Simulation summary

crystal  space group  functional  intraband plasma frequency [eV]  root-mean-square Fermi velocity [×10⁵ m/s]  product of electrical resistivity ρ and carrier mean free path λ [×10⁻¹⁶ Ω m²]  lowest free-carrier plasma energy [eV]  maximum plasma frequency [eV]  ρλ product along the best axis [×10⁻¹⁶ Ω m²]
rhombohedral Sr2P  R-3m  r2SCAN+rVV10  1.57  3.57  73.9  1.33  1.68  61.2
orthorhombic WNi3  Pmmn  r²SCAN  3.89  3.24  11.4  2.72  5.39  6.00